{"formula": "monoclinic Pb4Hf3ZrS12", "sg": "No. 6", "xc": "DFT (PBE)", "remark": "doubtful: it includes the strain energy of another functional's geometry", "ΔH_mix relative to PbZrS3 (Pnma) and PbHfS3 (Pnma) [meV/atom]": 0.289}